compound & symmetry & system & method & remark & net spin magnetisation per cell [μ_B] & highest spin moment of any atom [μ_B] \\
\hline
Hf3SSe5 & P3m1 & neutral Se vacancy (site 4 of 5), 36-atom cell & PBE+D3(BJ) & doubtful: the moment doesn't fit the electron count, so bands are partly filled on this k-mesh & 1.738 & 0.161 \\
trigonal Mo2SSe2Te & P3m1 & neutral Se monovacancy (site 1 of 2), 24-atom cell & PBE+D3(BJ) & doubtful & 0.115 & 0.035 \\